DFT results

According to r2SCAN, neutral antisite Pt on the Te sublattice (Pt(Te)) in a sheet of Pt₂Se₃Te (24-atom cell, from the pure elements) has a formation energy of 1.27 eV. According to PBEsol+D3(BJ), the (100) face of AgInCuSn (space group Pmn2₁, orthorhombic) (6.2 Å film) has a calculated band gap of 0.00 eV. At the PBEsol level, the (110) surface of ZrWTe8 (space group P422) (9.1 Å film) shows a mean distance to the nearest neighbour of 2.799 Å, a distance between the film's outermost nuclei of 8.412 Å and a shortest distance between two atoms of 2.756 Å. According to MS2, substitutional Si on the Ga site (Si(Ga)) (site 4 of 6) in Ga₆PAs₅ (space group P3m1, trigonal) (1 in 18) (remark: doubtful: the moment doesn't fit the electron count, so bands are partly filled on this k-mesh) has a net spin moment of the cell of 0.556 μB and a largest spin moment on one atom of 0.037 μB.